DFT results

Calculations on Sc substituting for Zr in C15 ZrMo2 (Fd-3m) (1 in 8) with r2SCAN yield a substitution energy of 0.41 eV.
Calculations on B substituting for Ge (site 2 of 2) in R8 Ge (R-3) (1 in 32) with r2SCAN yield a substitution energy of 1.34 eV.